Calculated properties

the reaction CH3NC(CH3)(O)NCH3* → CH3NC(CH3)O* + CH3N* on Ru(10-15) by r²SCAN+rVV10//rev-vdW-DF2 (remark: not checked against measurements) → reaction energy (each species adsorbed separately) -1.34 eV